GGA-PBE gives HgCdSTe in P3m1 (+1% uniaxial strain along [0001]) a mean atomic volume of 31.5 Å³/atom.
MACE-MPA-0 (machine-learned potential) predicts that HfGe₂Si₃N₈ in Pm (+0.8% biaxial strain in the (100) plane) has a mean atomic volume of 12.3 Å³/atom.
GGA-PBE gives SrSnZr2O6 in Pmm2 a mean atomic volume of 14.8 Å³/atom.
MACE-MPA-0 (machine-learned potential) gives PbCaZr₂O₆ (lead calcium zirconium oxide) in P4/mmm a mean atomic volume of 14.6 Å³/atom.